First-principles data

HSE predicts that N_O in B-Nb₂O₅ (8f position, CN = 2 (Nb), average neighbour distance 1.94 Å) (remark: this charge state isn't settled) has a distance from the N atom to its nearest neighbour, O (charge +7) of 1.20 Å, a displacement of the N atom from the lattice site (charge +7) of 2.71 Å, a distance from the N atom to its nearest neighbour, O (charge +5) of 1.20 Å, a displacement of the N atom from the lattice site (charge +5) of 1.78 Å, a distance from the N atom to its nearest neighbour, Nb (charge -1) of 1.76 Å and a displacement of the N atom from the lattice site (charge -1) of 0.04 Å.